Simulation summary

1. (100)-oriented TaNbCo6 surface (Fm-3m): DFT (r2SCAN) surface energy per unit area 2.63 J m-2
2. Ga2Al3P3Se3 (Pmc21): r2SCANh static εr 9.1
3. ZrAg2 (I4/mmm): r2SCAN, from the Fermi surface average plasma frequency 2.97 eV
4. V2Fe6Co (I4/mmm): DFT (PBEsol) intrinsic (phonon-limited) resistivity along the easy transport direction at room temperature 18.99 μΩ·cm, average transport spin polarization P (phonon scattering only) 40 %, absolute value of the average spin polarisation of the phonon-limited current 40 %, maximum spin polarization of the phonon-limited current over all directions 47 %